[r2SCAN meta-GGA] orthorhombic WPt3 (Pmmn, orthorhombic): ρ = 20.98 g/cm³, formation energy ΔE_cp relative to the most competing phases = 15 meV per atom, cohesion energy = 6.54 eV per atom, electronic density of states at the Fermi level N(E_F) = 0.60 per eV per atom
[r2SCAN+U] BeCo23O24 (Cm): ρ = 6.30 g/cm³, formation energy ΔE_cp relative to the most competing phases = 46 meV per atom
[r2SCAN meta-GGA] Zn3Si5N8 (P1): ρ = 4.44 g/cm³, formation energy ΔE_cp relative to the most competing phases = 282 meV per atom, cohesion energy = 4.89 eV per atom
[HSEsol] Ba16Ag15Sb15PH (Cm): ρ = 6.49 g/cm³, formation energy ΔE_cp relative to the most competing phases = 22 meV per atom